DFT results

| crystal | space group | theory | calculated band gap with spin-orbit coupling [eV] |
|---|---|---|---|
| Ag3SnI2F6 | C2/m | r2SCAN meta-GGA | 0.00 |
| MoTa₂Ti | P4/mmm, tetragonal | r2SCAN meta-GGA | 0.00 |
| Li3Pa2US6 | C2/m | r2SCAN meta-GGA | 0.00 |
| AgInSeTe | R3m, rhombohedral | HSE06 hybrid DFT | 0.00 |